First-principles data

## clean InAs(001)-(2×4)β2, reaction In(CH3)3(g) → In(CH3)2* + CH3* (dissociative adsorption) at the two atoms of one dimer (bare As and bare As), top-layer dimer, 2.96 nm² cell
r2SCAN+rVV10 results
TS distance between the In and As atoms that become bonded: 4.39 Å
TS distance between the C and As atoms that become bonded: 2.36 Å
R(In-C) in the transition-state geometry, bond broken: 2.62 Å
minimum possible magnitude of the imaginary frequency at the saddle point: 162 cm⁻¹